DFT results

formula, space group, case, method, density of states N(E) averaged over approximately EF ± 0.4 eV [states/eV per atom]
MnP-type palladium monosilicide, "Pnma, No. 62", "Mg_Pd defect, sublattice concentration 1/16", HISS, 0.227